RPBE ΔSCF on r2SCAN+rVV10 geometries gives a surface Ru atom (bonded to 6 Al and 4 Ru, and to Cl of the adsorbate; 0.1 Å above the adsorbate-free surface's top heavy atom; one of 5 alike) beside reacted TiCl4 (split into Cl3Ti (on Al and Ru) and Cl (on Al and Ru)) on bare RuAl(110) (coverage 1.00 per nm²) (remark: its lab check passed, but had no case like this; other products may be lower) a core-level Ru 3d5/2 binding-energy shift (relative to the substrate's own line) of -0.03 eV.